DFT results

Calculations on In4PNSb2 [Pmm2] with PET-OMat-S (machine-learned potential) (remark: without LO-TO splitting) yield a highest-frequency Γ mode without LO–TO splitting of 334 1/cm.